Calculated properties

- SiO₂ (silica) (P3₁21), α-quartz type, equibiaxial tensile strain in the (0001) plane, relaxed along the plane normal: GGA-PBEsol average in-plane true stress at 32% biaxial strain 44.0 GPa
- reaction in which HF cleaves the B–O bond of the borosilicate glass model fragment B(OH)F-OSi(OH)₃ in an aqueous medium, 1 M etchant, 3 more waters treated explicitly, associative channel: LC-ωPBE-D3(BJ)/SMD//B3LYP-D4 (remark: this method missed its lab check; in ωB97M-V/SMD it lies below a neighboring minimum, so is no barrier from that side) free energy of the hydrogen-transfer transition state TS2 with respect to the isolated reactants at 25 °C 6.8 kJ mol⁻¹
- gas-phase reaction Zr(OMe)4 + HF → ZrF(OMe)3 + MeOH: transition-state theory on ωB97M(2)//PBE0-D3(BJ) (remark: not checked against measurements; the reactants first form a complex; the barrier from the reactants' complex may be much higher) lg(k′/s⁻¹) at 300 °C and 100 Pa coreactant partial pressure, pseudo-first-order 6.8, lg(k′/s⁻¹) at 400 °C and 100 Pa coreactant partial pressure, pseudo-first-order 6.3
- H/Si(001)-(2×1) (fully covered apart from the reacting sites), band of the Ge-Si stretch of SiH3 bonded to Ge (one mode per cell) at the reacting site after the step SiH3CH3(g) → SiH3* + CH3* (at the two atoms of one dimer (bare Ge and bare Ge)), 2.4 nm² supercell: GGA-PBEsol (remark: the product may have lower forms) ω_harm 342 cm⁻¹
- V_O in amorphous In-Ga-Zn-O (In:Ga:Zn = 2:3:1 at. ratio), 174-atom model no. 4, E_F = E_CBM, chemical potential from ½O₂: HISS (remark: a learned potential made the glass; not checked against measurements) formation energy E^f[X^q] of the lowest-energy site, q = 0 2.83 eV
- free pair of neutral titanium and rhodium atoms, lowest-energy state found, with respect to the isolated atoms: scalar-relativistic LDA (remark: not checked against measurements) interaction energy ΔE_int at 0.25 Å 10153.1 eV, interaction energy ΔE_int at 0.3 Å 6716.2 eV, interaction energy ΔE_int at 0.35 Å 4492.4 eV, interaction energy ΔE_int at 0.4 Å 3133.1 eV, interaction energy ΔE_int at 0.45 Å 2252.0 eV, interaction energy ΔE_int at 0.5 Å 1656.2 eV
- In-Ga-Zn oxide (amorphous, 2:1:2 metal atomic ratio), O atom (of a hydroxyl; neighbours Zn at 2.10 Å (which has 4 O), In at 2.19 Å (6 O), In at 2.19 Å (5 O); H at 0.995 Å; 0.99 Å from the defect) at interstitial H (charge -1; as a hydroxyl; nearest metals In at 2.6 Å, Zn at 2.7 Å, In at 2.7 Å, In at 2.7 Å and In at 2.8 Å): LAK ΔSCF on r²SCAN geometries (remark: a learned potential made the glass; it may ionize in a larger cell; metals trap two of the electrons, and in HSE06 such forms are almost never as stable as charge +1; includes a lasting rearrangement of the glass; without the cell's charged background, about 0.2 eV higher per unit of positive charge) O 1s XPS binding energy shift vs. the mean over O atoms in the defect-free film 1.20 eV
- atomically adsorbed nitrogen on the silicon-terminated (210) face of TiSi (indexed with b < c < a): rev-vdW-DF2 sum of net atomic Bader charges over the adsorbate -1.70 e, ΔΦ upon adsorption (1 adsorbate per 0.97 nm²) 0.16 eV, largest harmonic frequency of the adsorbed species 545 cm⁻¹
- InGaZnO₄ (space group R3m) doped with 3.1×10²¹ cm⁻³ Si on 25% of the Zn sites, crystal with Ga and Zn in separate layers, periodic array of neutral dopants, at the undoped r2SCAN lattice, site symmetry 3m: r²SCAN (remark: not checked against measurements) interatomic distance from Si averaged over its first nearest neighbors (1NN) 1.657 angstrom, minimum nearest-neighbour distance of Si 1.657 angstrom, maximum nearest-neighbour distance of Si 1.659 angstrom, Si offset from the regular lattice position 0.08 angstrom, average bond length of the replaced host atom before doping 1.987 angstrom
- Ge_3≡Ge• + Cl near the HfO₂/Ge(001) interface, 0.6 Å deep in Ge, interface 2, bottom Ge(001)/HfO₂ interface: HISS (remark: one site in one model; the site was built around H, so may be tight; a lower structure may be missing; the passivant also bonds to other atoms; includes a wider rearrangement of the stack; not checked against measurements) Cl binding energy at fixed charge state q = 0 (free-atom reference, positive = bound) 3.68 eV, E_b vs. free Cl atom (E_F = E_V of Ge, positive if bound) 3.68 eV, chlorine binding energy referenced to the free atom for a Fermi level in the middle of the germanium band gap (positive when bound) 3.47 eV, Cl detachment energy to a free atom (electron chemical potential at the Ge conduction band bottom, positive if bound) 3.00 eV
- the aqueous conversion of [Cu(C7H5O2)(H2O)2] (T-shaped, singlet, ligand bound by 1 carboxyl O) to [Cu(C7H5O2)(H2O)] (linear, singlet, ligand bound by 1 carboxyl O), balanced by liquid water; ligand, in any protonation state: benzoate: LC-ωPBE-D3(BJ)/SMD//B3LYP-D4 with no outer waters (remark: not checked against measurements) standard ΔG at 25 °C -7.3 kJ mol⁻¹
- gas-phase reaction HfF4(NH3) → HfF4 + NH3: a collision-limit estimate on CCSD(T)//PBE0-D3(BJ) (remark: not checked against measurements) maximum possible log10 k∞ at 200 °C, k∞ in s⁻¹ 5.8, maximum possible log10 k∞ at 300 °C, k∞ in s⁻¹ 7.7, maximum possible log10 k∞ at 400 °C, k∞ in s⁻¹ 9.0